Simulation summary

formula; symmetry; system; experiment; functional; remark; result
potassium yttrium oxide K₂YO₂; No. 164; (0001) slab; -; r2SCAN; -; surface energy γ 0.34 J/m2
Sr-Os-Be compound SrOs₂Be₂; No. 139; -; -; SCAN; -; net spin moment 0.00 Bohr magnetons per atom
LiCaTiWO6; R3; -; -; G₀W₀@r2SCAN; -; "G0W0/r2SCAN relative band narrowing at EF 13 %; occupied bandwidth from G₀W₀ on top of r²SCAN 0.48 eV; quasiparticle renormalization factor Z at EF from G₀W₀ on top of r²SCAN 0.59"
lithium tantalum telluride Li₃TaTe₄; No. 215; -; -; a fit to the RPA's screening (on r2SCAN's bands); -; inverse screening length 1.09 Å⁻¹
BeAl₂SiAs₄; No. 82; -; -; r2SCAN; -; formation enthalpy -0.44 eV atom⁻¹
BiSiSe3; R-3; -; -; r2SCAN+rVV10; -; net spin moment 0.00 Bohr magnetons per atom
zirconium molybdenum nitride ZrMo₂N₄; No. 9; (101) slab; -; r2SCAN; may be polar; surface energy γ 2.49 J/m2
thallium strontium telluride Tl₂SrTe₂; No. 129; -; -; HSE06 with spin-orbit coupling where it matters, over all directions; -; electron effective mass m* 0.31 m0
Sc5MgOs4; R-3m; -; -; r2SCAN; -; net spin moment 0.00 Bohr magnetons per atom
LiGaAlAsTe₂; No. 36; -; -; r2SCAN+rVV10; -; mean atomic volume 26.9 Å³ per atom
magnesium iridium silicide Mg₂Ir₃Si; No. 194; (0001) slab; -; r2SCAN; -; surface energy γ 1.78 J/m2
Sc-Mn-Pd compound ScMnPd₂; No. 123; (102) slab; -; r2SCAN; -; surface energy γ 1.34 J/m2
rubidium praseodymium cadmium selenide RbPrCdSe₃; No. 63; (010) slab; -; r2SCAN+rVV10; 4f levels left out; valence band maximum below the vacuum level 3.86 eV
Co₇Si₆O₁₂Cl₁₄; No. 147; temperature: 300; -; Boltzmann equation in r2SCAN+U+rVV10; -; "average phonon linewidth-to-frequency ratio at 300 K from r2SCAN+U+vdW 2.5 %; relative contribution of phonon coherences to the lattice thermal conductivity at 300 K (BTE, r2SCAN+U) 13.71 %"
NaHg2GaTe4; I-42m; -; -; a learned potential, on a structure that the potential relaxed and DFT didn't; -; "volume after relaxation with a machine-learning interatomic potential instead of DFT 33.39 Å³ per atom; E_f (MLIP energy and geometry, not DFT-relaxed) -0.427 eV atom⁻¹; MLIP energy above competing phases (MLIP-relaxed structure, no DFT relaxation) 36 meV per atom"
AlSb; P42/mnm; -; AlSb (F-43m): band gap = 1.65 eV (indirect); G0W0 with spin-orbit coupling; -; calculated bandgap energy 1.38 eV
Fe₄B₆O₁₃; No. 121; -; -; HSE06; -; formation enthalpy -2.24 eV atom⁻¹
Fe2Al2As2O9; Pbam; -; -; r2SCAN+U; -; bulk modulus K 100 GPa
cesium potassium indium antimonide CsKIn₂Sb₈; No. 5; -; -; AMSET without the carriers' screening of phonons (r2SCAN's bands fitted to HSE06's, with spin-orbit coupling); -; electron mobility at n = 10¹⁹ cm⁻³ and 600 K (AMSET) 30 cm2/V·s
erbium nickel phosphide ErNi₂P₂; No. 139; (116) slab, spin-unpolarized; -; r2SCAN; -; surface energy γ 1.31 J/m2
Gd2Bi2Ti3O12; Pc; -; -; r2SCAN+U; -; mean atomic volume 12.6 Å³ per atom
NaTiO(PO4); Pnma; -; -; r2SCAN; -; bulk modulus K 105 GPa
SmSbS3; Pnma; -; -; HSE06+D3; 4f levels left out; calculated bandgap energy 1.50 eV
vanadium(IV) carbide; No. 194; -; -; r2SCAN+rVV10; -; "⟨ε2^inter⟩ (λ = 800–2500 nm) 46.8; average 700–1350 nm optical absorption per particle volume for a small spherical nanoparticle in water 4.9 μm² per μm³; average 400–700 nm optical absorption per particle volume for a small spherical nanoparticle in water 12.2 μm² per μm³"